Y5PtAu4 [P4/mmm] / LDA (remark: doubtful: it includes the strain energy of another functional's geometry) / formation energy -0.93 eV per atom
La2CoSiGe [Cm] / PET-OMat-S (machine-learned potential) / volume 22.8 Å³ per atom
InAl2P3 [P3m1] / DSH / computed widest gap near the Fermi level 2.128 eV / computed gap between filled and empty levels 2.128 eV
UNCl (uranium nitride chloride) [P4/nmm] / optPBE-vdW (remark: doubtful) / density of states within about 0.4 eV of the Fermi level 1.442 states/eV per atom / spin polarisation near the Fermi level 95.62 %